cubic Ag$_3$Te (Pm$\bar{3}$m), (311) slab, film thickness 7.7 Å / DFT-PBEsol / calculated VBM–CBM gap: 0.18 eV
rhombohedral Mg$_2$RhAl$_3$ (R$\bar{3}$m), cobalt atom occupying a rhodium lattice site ($\mathrm{Co_{Rh}}$), substitution level 1/4 / DFT-r2SCAN / mean density of states in a window of roughly ±0.4 eV centred on E$_F$: 0.359 states/eV per atom
tetragonal SrRh$_2$Sn$_2$ (P4/nmm), neutral missing strontium atom ($\mathrm{v_{Sr}}$), 30-atom simulation cell, with respect to the elemental phases / DFT-PBEsol / E$_f$: 3.52 eV
rhombohedral Mg$_3$Zn$_8$Al (R3m), tin atom occupying an aluminum lattice site ($\mathrm{Sn_{Al}}$), substitution level 1/4 / SCAN+rVV10 (remark: doubtful: it includes the strain energy of another functional's geometry) / substitution energy: 0.49 eV
tetragonal ThFe$_2$Ge$_2$ (I4/mmm), (101) slab, film thickness 7.5 Å / DFT-PBEsol / calculated VBM–CBM gap: 0.00 eV
MgLaAgSi2 (I-4m2), (100) surface, 6.4 Å film / PBEsol+D3 / calculated VBM–CBM gap: 0.00 eV
Mg2WRh3 (P4/mmm), Pb substituting for Mg, 1 in 8 / DFT-r2SCAN / lattice parameter a: 2.921 angstrom / unit-cell edge length c: 10.53 angstrom / mean distance between the dopant and its 12 nearest neighbours: 2.814 angstrom / lattice volume change on a per-atom basis: 1.951 %
triclinic ordered Mg$_{0.8}$Zn$_{0.2}$In (P$\bar{1}$), neutral missing indium atom ($\mathrm{v_{In}}$) (next to 4 In, 7 Mg and 1 Zn), 30-atom simulation cell, with respect to the elemental phases / r²SCAN+SOC (remark: doubtful: it includes the strain energy of another functional's geometry) / E$_f$: 0.67 eV
monoclinic PtSeTe (C2/m), (010) slab, film thickness 6.0 Å / PET-OMat-S (machine-learned potential) / surface formation energy: 0.68 J/m^2
Pt2Zn3Ge2 (P63/mmc) / HSEsol / mean density of states in a window of roughly ±0.4 eV centred on E$_F$: 0.232 states/eV per atom
La3NiInSbS6 (P1), far pair / DFT-HSE06 (remark: doubtful: it includes the strain energy of another functional's geometry) / defect–defect interaction energy (negative if attractive): -0.748 eV
tetragonal TiMo$_8$ (I4/mmm), (100) slab, film thickness 9.4 Å / EAM (force field) / surface formation energy: 2.54 J/m^2
ZrAg2In (Fm-3m), neutral In vacancy, 32-atom cell / DFT-HSE06 / mean density of states in a window of roughly ±0.4 eV centred on E$_F$: 0.311 states/eV per atom
rhombohedral Y$_4$AuCu$_2$Zn (R$\bar{3}$m), (10$\bar{1}$0) slab, film thickness 7.1 Å / BLYP (remark: doubtful: it includes the strain energy of another functional's geometry) / surface formation energy: 1.05 J/m^2
WC-type molybdenum monocarbide, silicon atom occupying a carbon lattice site ($\mathrm{Si_{C}}$), substitution level 1/18 / DFT-HSE06 / mean density of states in a window of roughly ±0.4 eV centred on E$_F$: 0.190 states/eV per atom
tetragonal Hf$_2$CN (P4/nmm), (100) slab, film thickness 4.8 Å / r²SCAN+SOC / mean density of states in a window of roughly ±0.2 eV centred on E$_F$: 0.486 states/eV per atom